{"compound": "monoclinic hafnium dioxide", "space_group": "P2_1/c", "system": "C_O–C_O center, charge 0, on the O site with 4 Hf at 2.14 to 2.25 Å and the O site with 3 Hf at 2.04 to 2.14 Å", "method": "r²SCAN", "mean QTAIM charge q(Hf) of 2 atoms 2.0 Å from the centre of the defect [e]": 2.43, "O Bader charge (one atom, 2.7 Å from the defect center) [e]": -1.34, "Hf Bader charge (one atom, 2.7 Å from the defect center) [e]": 2.61, "O Bader charge (one atom, 2.8 Å from the defect center) [e]": -1.36, "O Bader charge (one atom, 2.9 Å from the defect center) [e]": -1.29, "O Bader charge (one atom, 3.0 Å from the defect center) [e]": -1.35}